DFT results

DFT-r2SCAN gives Br bound to the Si vacancy in RuSi (ruthenium monosilicide) [#221] (8 Ru and 6 Si around the bromine atom) a shortest Br-Ru interatomic distance of 2.61 angstrom, a shortest Br-Si interatomic distance of 2.98 angstrom and an off-center displacement of Br from the vacancy at the nearest ideal Si site of 0.00 angstrom.